{"formula": "OH-terminated amorphous HfO₂ (6.7 OH nm⁻²)", "case": "reaction Ru(tmm)(CO)3 → Ru(tmm)(CO)2* + CO (Ru(tmm)(CO)3 = tricarbonyl(trimethylenemethane)ruthenium) at a full inhibitor layer of 3-hexyne (bound by hexyne + H* → C6H11*; 2.5 per nm²), less one molecule per cell,, 1.19 nm² cell, gas at 10 Pa", "xc": "transition-state theory on ωB97M-V//r2SCAN+rVV10", "remark": "not checked against measurements; one patch of a glass that a learned potential made; with estimated vibrations", "lg(r_net / s⁻¹) per site, competing pathways excluded, T = 150 °C": -12.2, "lg(r_net / s⁻¹) per site, competing pathways excluded, T = 250 °C": -9.9, "lg(r_net / s⁻¹) per site, competing pathways excluded, T = 350 °C": -8.4}
{"formula": "gaseous W(N2)", "case": "name: (dinitrogen)tungsten", "xc": "r2SCAN-D4//ωB97X-D3(BJ)", "remark": "not checked against measurements; includes a large, rough spin-orbit shift; a ground state's spin is unsure", "IP_vert [eV]": 6.83, "adiabatic ionization energy (AIE) [eV]": 6.91, "vertical electron affinity [eV]": 0.78}
{"formula": "amorphous InGaZnO_x (In/Ga/Zn molar ratio 3/1/2)", "case": "In atom (bonded to 6 O; 3.67 Å from the defect) at an O vacancy (charge +2; the missing O was bonded to 3 In and 1 Zn; nearest metals In at 2.4 Å, In at 2.5 Å, In at 2.6 Å, Zn at 2.8 Å and In at 3.5 Å)", "xc": "r2SCAN", "remark": "such values missed their lab check, which had only other elements; a learned potential made the glass", "quadrupole coupling constant C_Q of ¹¹⁵In [MHz]": -104, "EFG asymmetry parameter η": 0.80}
{"formula": "elementary step SiI₂CH₂CHCH₂* → SiICH₂CHCH₂* + I* on the Si-terminated (011) surface of PtSi (axes b < a < c)", "xc": "rev-vdW-DF2", "silicon-iodine distance in the activated complex (bond being broken) [Å]": 3.19, "imaginary frequency of the transition state (magnitude, rigid slab) [cm^-1]": 123, "net Bader charge of the adsorbate at the transition state [e]": -1.06, "ZPE difference between transition state and initial state [eV]": -0.02}
{"formula": "amorphous In-Ga-Zn oxide (In:Ga:Zn = 1:2:1)", "case": "O atom (bonded to 1 In, 1 Ga and 2 Zn; 2.73 Å from the defect) at an O vacancy holding one H (charge -1; as H on metal; the missing O was bonded to 1 In, 2 Ga and 1 Zn; nearest metals Ga at 1.8 Å, In at 2.0 Å, In at 2.2 Å, Zn at 2.5 Å and In at 3.2 Å)", "xc": "r2SCAN", "remark": "such values missed their lab check; a learned potential made the glass; the structure isn't a minimum in HSE06; metals trap two of the electrons, and in HSE06 such forms are almost never as stable as charge +1", "¹⁷O quadrupole coupling C_Q (eQV_zz/h) [MHz]": -2.29, "EFG asymmetry parameter η": 0.62}
{"formula": "methylated a-SiO₂ (SiOCH model) with 2.8 Si-CH₃ and 1.4 OH per nm²", "case": "RuO4 adsorbed on a full inhibitor layer of (dimethylamino)dimethyl(octyl)silane (bound by SiMe2(nOct)(NMe2) + H* → SiC10H23* + C2H7N; 0.7 per nm²), 1.45 nm² cell, gas at 10 Pa", "xc": "transition-state theory on r2SCAN+rVV10", "remark": "not checked against measurements; one patch of a glass that a learned potential made; the slab may have a lower form; with estimated vibrations", "log10 of the fractional coverage of physisorbed or chemisorbed intact molecules in equilibrium with the gas at 250 °C, not counting reactions": -8.0}
{"formula": "bond-breaking step that turns adsorbed ScI₃ into adsorbed ScI₂ plus iodine adatom on Al/Sc-terminated Al₃Sc(111)", "xc": "harmonic transition-state theory on optB88-vdW//rev-vdW-DF2", "remark": "the same calculation in rev-vdW-DF2 missed its lab check on barriers", "log10 k_f(200 °C) in s⁻¹": 4.8, "log10 k_f(300 °C) in s⁻¹": 6.2, "log10 k_f(400 °C) in s⁻¹": 7.1, "log10 of the backward rate constant in site⁻¹ s⁻¹ at 300 °C and unit coverages": 12.0, "base-10 logarithm of the reactive sticking coefficient at 300 °C": 0.0}
{"formula": "aqueous [Ge(OH)2(H2O)]", "case": "trigonal pyramidal, singlet", "xc": "B3LYP-D4/C-PCM with no outer waters", "Ge–O distance to the hydroxido ligand [Å]": 1.859, "length of the Ge–O(aqua) bond [Å]": 2.290}
{"formula": "Ru(0001), with a quarter layer of O in hcp hollows (2×2)", "case": "reaction Ru(dmbd)(CO)3 → C9H9O3Ru* + H* (by C-H scission, on the surface's metal atoms; Ru(dmbd)(CO)3 = tricarbonyl(2,3-dimethylbutadiene)ruthenium), 1.01 nm² cell, gas at 10 Pa", "xc": "transition-state theory on optB88-vdW//r2SCAN+rVV10", "remark": "r2SCAN+rVV10 missed its lab check on sticking probabilities; assumes that the H is carried off; with estimated vibrations", "lg(r_net / s⁻¹) per site, competing pathways excluded, T = 150 °C": -6.1, "lg(r_net / s⁻¹) per site, competing pathways excluded, T = 250 °C": -2.5, "lg(r_net / s⁻¹) per site, competing pathways excluded, T = 350 °C": 0.0, "lg(r_net / s⁻¹) per site, competing pathways excluded, T = 450 °C": 1.8}
{"formula": "adsorbed CH₃CH(CH₃)NCH on Ni/Si-terminated NiSi(111)", "xc": "rev-vdW-DF2", "net QTAIM charge on the adsorbate [e]": -1.77, "adsorption-induced work function change at a coverage of one adsorbate per 1.16 nm² [eV]": -0.64, "upper end of the adsorbate's harmonic vibrational spectrum [cm^-1]": 3018}
{"formula": "V2GeC", "sg": "P63/mmc", "case": "r2SCAN structure", "xc": "PBEsol + Boltzmann transport with a constant mean free path", "remark": "the same calculation in r2SCAN missed its lab check; the mean Hall coefficient's sign depends on the scattering that is assumed", "ordinary Hall coefficient R_0 at 295 K in a weak field parallel to a (negative for electron-like carriers) [×10⁻¹⁰ m³/C]": -2.40, "low-field ordinary R_H (295 K, H ∥ c) [×10⁻¹⁰ m³/C]": 0.427, "orientationally averaged weak-field ordinary Hall coefficient at 295 K [×10⁻¹⁰ m³/C]": -1.46}
{"formula": "gas-phase reaction [ZnH(OEt)]2 → 2 ZnH(OEt)", "xc": "a collision-limit estimate on CCSD(T)//PBE0-D3(BJ)", "remark": "not checked against measurements", "log10 of an upper bound on the high-pressure rate constant in s⁻¹ at 200 °C": -1.2, "log10 of an upper bound on the high-pressure rate constant in s⁻¹ at 300 °C": 2.3, "log10 of an upper bound on the high-pressure rate constant in s⁻¹ at 400 °C": 4.8}
{"formula": "wurtzite GaN containing 33.3 at.% scandium relative to total cations", "case": "(0001) film at -1% biaxial strain, one quasi-random Ga32Sc16N48 cell", "xc": "PBEsol", "remark": "the same calculation in r2SCAN+rVV10 missed its lab check", "high-frequency relative permittivity ε_∞ perpendicular to c": 6.19, "electronic contribution-only relative permittivity ε_∞,33, 3 ∥ c": 6.42}
{"formula": "orthorhombic Na₃Cu₄S₄", "sg": "Pbam, orthorhombic", "case": "r2SCAN structure, axes c < a < b", "xc": "LAK + Boltzmann transport with a constant mean free path", "remark": "the same calculation in r2SCAN missed its lab check; the mean Hall coefficient's sign depends on the scattering that is assumed; so anisotropic that a polycrystal's value can lie far from the mean; numerically unsure, as it hardly conducts in one direction", "ordinary Hall coefficient R_0 at 295 K in a weak field parallel to a (negative for electron-like carriers) [×10⁻¹⁰ m³/C]": 47.1, "weak-field ordinary Hall coefficient at 295 K with the magnetic field along the b axis [×10⁻¹⁰ m³/C]": 33.6, "low-field ordinary R_H (295 K, H ∥ c) [×10⁻¹⁰ m³/C]": -95.1, "orientationally averaged weak-field ordinary Hall coefficient at 295 K [×10⁻¹⁰ m³/C]": -4.79}
{"formula": "an isolated pair of neutral Fe and Au atoms", "case": "lowest electronic state found, spin-unrestricted", "xc": "scalar-relativistic r2SCAN", "expectation value of S² at a separation of 0.8 Å": 3.76, "expectation value of S² at a separation of 0.9 Å": 3.76, "expectation value of S² at a separation of 1 Å": 3.76, "expectation value of S² at a separation of 1.1 Å": 3.76, "expectation value of S² at a separation of 1.2 Å": 3.75, "expectation value of S² at a separation of 1.3 Å": 3.76}
{"formula": "anatase (TiO₂)", "case": "Cu_Ti defect, charge 0, spin 3/2, about C2v symmetry, nucleus: O with 2 Ti at 1.90 to 1.94 Å and 1 Cu at 1.99 Å, 1.99 Å from the atom with the most spin, mean of 2 alike", "xc": "HSE06", "remark": "a lower, rearranged state exists", "atomic p spin population ρ_p (PAW sphere) [electrons]": 0.108}
{"formula": "CH₃Cl on Ni-terminated delta-Ni₂Si(100) (axes b < a < c)", "xc": "r2SCAN+rVV10//rev-vdW-DF2", "remark": "the same calculation in rev-vdW-DF2 missed its lab check", "E_ads (negative if bound) [eV]": -0.90, "reaction energy to form it from the gases CH₄, HCl and H₂ [eV]": 0.04}
{"formula": "Ga/F co-substituted polar orthorhombic ZrO₂, Ga at 6.25% of the cation sublattice and F at 3.12% of the anion sublattice", "case": "stress-free, one quasi-random Zr30Ga2O62F2 cell", "xc": "r2SCAN+rVV10", "ECN of Ga": 4.6, "mean bond distance of Ga to its bonded neighbours [Å]": 1.958, "ECN of Zr": 6.6, "mean bond distance of Zr to its bonded neighbours [Å]": 2.140, "ECN of O": 3.3, "mean bond distance of O to its bonded neighbours [Å]": 2.128}
{"formula": "gaseous CoOCp(CO)", "xc": "r2SCAN-D4//ωB97X-D3(BJ)", "remark": "the singlet is spin-contaminated, so the true gap may be twice this; a species has a lower, rearranged form", "singlet–triplet gap (E_S − E_T) [kJ/mol]": 31.0}
{"formula": "slab model of the cubic ZrO₂ (111) surface (Fm-3m, free-standing, 5 cation layers)", "case": "at -1.5% biaxial strain, bare, held to its symmetry", "xc": "one-shot HSE06 on r2SCAN+rVV10 orbitals and geometries", "remark": "not checked against measurements; keeps its phase only while its symmetry is held", "surface energy γ (mean of both faces, relative to the equally strained crystal) [J/m2]": 0.83, "energy with respect to strain-free monoclinic bulk (P21/c) [meV per cation]": 409.1}
{"formula": "gas-phase reaction [InMe2(OMe)]2 → 2 InMe2(OMe)", "xc": "r2SCAN-D4//PBE0-D3(BJ)", "remark": "not checked against measurements", "heat of dissociation at 298 K [kJ/mol]": 203.6}
{"formula": "a-InZnO (In:Zn = 1:3)", "case": "Zn atom (bonded to 4 O; 2.74 Å from the defect) at interstitial H (charge +1; as a hydroxyl; nearest metals Zn at 2.1 Å, Zn at 2.4 Å, In at 2.6 Å, In at 2.7 Å and Zn at 2.7 Å)", "xc": "r2SCAN", "remark": "not checked against measurements; a learned potential made the glass; includes a lasting rearrangement of the glass; without the cell's charged background, about 0.2 eV higher per unit of positive charge; with the core hole its sign may differ", "initial-state Zn 1s core-level binding energy shift relative to the Zn average in the defect-free film [eV]": 0.06, "change in the atom's initial-state Zn 1s binding energy on introducing the defect [eV]": 0.01}
{"formula": "adsorbed CH₃NH₂ on Al/Ni-terminated NiAl(110)", "xc": "detailed balance with unit sticking on rev-vdW-DF2", "remark": "this method missed its lab check on binding energies", "lg(k_des/s⁻¹) at T = 200 °C": 5.9, "lg(k_des/s⁻¹) at T = 300 °C": 7.7, "lg(k_des/s⁻¹) at T = 400 °C": 8.9}
{"formula": "fluorinated α-Al2O3(1-102), with 8.2 terminal F and 8.2 bridging F per nm²", "case": "recoil ejection of AlF from the surface, kick along the outward normal to the group AlF as a whole with ligands that it shared with its neighbours, which has 5 Al-O and 2 F-Al bonds to the surface and whose Al lies 3.19 Å below the highest atom, 1.22 nm² cell at 0 K, one trajectory after a recoil of 21.16 eV", "xc": "r2SCAN molecular dynamics", "perpendicular kinetic energy E_⊥ of AlF at 59.94 fs [eV]": 4.13, "perpendicular kinetic energy E_⊥ of AlF at 72.04 fs [eV]": 2.97, "perpendicular kinetic energy E_⊥ of AlF at 87.09 fs [eV]": 2.47, "perpendicular kinetic energy E_⊥ of AlF at 105.87 fs [eV]": 1.47, "perpendicular kinetic energy E_⊥ of AlF at 122.83 fs [eV]": 2.03, "perpendicular kinetic energy E_⊥ of AlF at 140.15 fs [eV]": 1.14}
{"formula": "In₂O₃(111) (bixbyite, Ia-3, fluorinated surface, 3.4 F/nm²)", "case": "ligand transfer F* + HI → I* + HF, which hands I to a top In atom (originally bonded to 3 O and 3 F), 1.78 nm² cell", "xc": "rev-vdW-DF2//r2SCAN+rVV10", "remark": "not checked against measurements", "binding energy of the reactant on the surface before reaction (negative if bound) [eV]": -0.25, "energy of reaction between the separated reactants and the separated products [eV]": -0.60, "ΔE_rxn (separated reactants → adsorbed products, before desorption) [eV]": -1.53, "desorption energy of the product molecule [eV]": 0.93}
{"formula": "amorphous InGaZnO_x (In/Ga/Zn molar ratio 2/1/3)", "case": "O atom (bonded to 1 In and 3 Zn; 3.57 Å from the defect) at an O vacancy (charge +2; the missing O was bonded to 1 In, 1 Ga and 2 Zn; nearest metals Zn at 2.1 Å, Zn at 2.1 Å, In at 2.4 Å, Ga at 2.6 Å and In at 3.0 Å)", "xc": "r2SCAN", "remark": "such values missed their lab check; a learned potential made the glass", "¹⁷O quadrupole coupling C_Q (eQV_zz/h) [MHz]": -1.56, "EFG asymmetry parameter η": 0.37}
{"formula": "gas-phase reaction Al(CH3)BrCl → AlBr + CH3Cl", "xc": "RPBE//PBE0-D3(BJ)", "remark": "the same calculation in ωB97M-V missed its lab check on main-group barriers", "activation enthalpy at 298 K (one step) [kJ/mol]": 378.4}
{"formula": "amorphous Si₃N₄, surface groups: 4.3 NH₂/nm² + 4.3 NH/nm²", "case": "reaction N-H* + MoO2Cl2 → N-MoO2Cl* + HCl at a full inhibitor layer of phenol (bound by phenol → C6H5O* + H*; 1.7 per nm²), less one molecule per cell,, 1.16 nm² cell, gas at 10 Pa", "xc": "transition-state theory on r2SCAN+rVV10", "remark": "not checked against measurements; its edge-sharing tetrahedra may be unusually reactive; one patch of a glass that a learned potential made; the slab has a lower form; with estimated vibrations", "lg(r_net / s⁻¹) per site, competing pathways excluded, T = 250 °C": 2.8, "lg(r_net / s⁻¹) per site, competing pathways excluded, T = 400 °C": 1.9, "lg(r_net / s⁻¹) per site, competing pathways excluded, T = 550 °C": 1.3}
{"formula": "gas-phase dissociative ionization e⁻ + Ru(allyl)Br → Ru(allyl)⁺ + Br + 2 e⁻", "xc": "B2GP-PLYP-D3(BJ)//ωB97X-D3(BJ)", "remark": "not checked against measurements", "thermodynamic threshold (T = 0 K) [eV]": 10.22}
{"formula": "InGaZnO₄ with an amorphous structure", "case": "O atom (of a hydroxyl; neighbours Ga at 1.86 Å (which has 4 O), Zn at 2.04 Å (4 O), Zn at 2.48 Å (5 O); H at 0.985 Å; 0.99 Å from the defect) at interstitial H (charge +1; as a hydroxyl; nearest metals Zn at 2.3 Å, Ga at 2.5 Å, Zn at 2.6 Å, Ga at 2.7 Å and Zn at 3.4 Å), 1 eV broadening, energy scale calibrated to ZnO's measured peak", "xc": "LAK with a full core hole on r2SCAN geometries", "remark": "such values missed their lab check; a learned potential made the glass", "leading-edge position of the O K-edge XAS at σ_abs = 0.25 Mb [eV]": 533.95, "centroid energy of the O K-edge absorption spectrum between 528 and 548 eV [eV]": 539.68, "photon energy of the 1st of 2 absorption maxima at the oxygen K edge [eV]": 536.3, "energy of the 2nd of 2 maxima in the oxygen K-edge X-ray absorption spectrum [eV]": 538.9}
{"formula": "IrCl₃···HI precursor complex on the gas-phase protolysis pathway to IrCl₂I + HCl", "case": "triplet", "xc": "PW6B95-D3(BJ)//ωB97X-D3(BJ)", "remark": "not checked against measurements; a run didn't converge; strong spin-orbit coupling is left out", "H_rel (298 K, separated reactants as zero) [kJ/mol]": -74.5}
{"formula": "SnF4(001)", "case": "reaction Sn(CH3)2* + 2 F* → Sn vacancy + SnF2(CH3)2(g) at a top Sn atom (originally bonded to 6 F), 1.65 nm² cell", "xc": "rev-vdW-DF2//r2SCAN+rVV10", "remark": "not checked against measurements; a state may be metastable", "energy cost of releasing the etch product from the surface into the gas phase [eV]": 2.27}